Calculated properties

crystal, system, method, remark, result
"substitutionally doped 2H-MoS2 (P63/mmc, V on Mo, site fraction 12.5%, N_V = 2.3×10²¹ cm⁻³)", "bulk layered crystal, periodic array of neutral dopants, at the undoped r2SCAN+rVV10 lattice, no spin-orbit coupling", TASK on r2SCAN+rVV10 geometries, not checked against measurements, valence band maximum minus Fermi energy for the pristine crystal with an equal number of holes in the rigid-band picture 0.741 eV; N(E_F) of the undoped host with rigid bands at the same hole concentration 8.1e+21 per eV per cm³
a (001) superlattice of anatase TiO2 and HfO2, "3 and 1 cation planes in turn, stress-free, space group C2", r2SCAN+rVV10, not checked against measurements; its symmetry isn't settled, average length of the bonds to titanium 1.955 Å; minimum bond length around Ti 1.886 Å; effective CN of Ti atoms 5.9; max. Ti displacement from ideal site 0.15 Å; average length of the bonds to hafnium 2.040 Å; minimum bond length around Hf 2.002 Å